Simulation summary

| Compound | System | Functional | Remark | Result |
|---|---|---|---|---|
| wurtzite CoO(0001) with 5.7 bridging OH per nm² (a model of native cobalt oxide) | reaction O-H* + Hf(NEtMe)4 → O-Hf(NEtMe)3* + HNEtMe (Hf(NEtMe)4 = tetrakis(ethylmethylamido)hafnium), 1.40 nm² periodic slab, gas held at 10 Pa | transition-state theory on rev-vdW-DF2//r2SCAN+rVV10 | this method missed its lab check on sticking probabilities; includes a rearrangement of the surface; this method nearly closes the oxide's gap | log10 of net reaction events per site per second at 150 °C, disregarding competing reactions 4.1; log10 of net reaction events per site per second at 250 °C, disregarding competing reactions 4.1; log10 of net reaction events per site per second at 350 °C, disregarding competing reactions 4.0; log10 of net reaction events per site per second at 450 °C, disregarding competing reactions 3.9 |
| H elimination from adsorbed cyclo[C(CH2CH3)(SiH2)CHCHCHCH] to adsorbed cyclo[C(CH2CH3)(SiH)CHCHCHCH] plus adsorbed H on the Si-terminated NiSi2(111) surface | - | rev-vdW-DF2 | - | Si–H distance in the transition state, breaking bond 1.59 Å; magnitude of the imaginary frequency at the transition state in the rigid-slab approximation 147 cm^-1; net atomic Bader charges summed over the adsorbate in the transition state -1.00 e; ZPE difference between transition state and initial state -0.07 eV |
| antipolar orthorhombic (Pbca) Hf0.5Zr0.5O2 doped with 18.8 cat.% In, charge-compensated by oxygen vacancies on 4.69% of the O sites | zero pressure, one Hf13Zr13In6O61 SQS | r2SCAN+rVV10 | - | effective coordination of O atoms 3.4; mean O bond length 2.140 Å |
| clean CoSi2(111) surface with Si–Co–Si trilayer termination | N atom (in C8H21N2Si; bonded to H, C and Si, and to Si of the surface) of reacted SiH2(NHtBu)2 (split into C8H21N2Si (on Co and Si) and H (on Co and Si)), surface coverage 0.91 nm⁻² | PBEsol ΔSCF on r2SCAN+rVV10 geometries | its lab check passed, but had no case like this; other products may be lower | binding energy Eb of the nitrogen 1s level with respect to the Fermi energy after calibration to one experimental line 398.95 eV |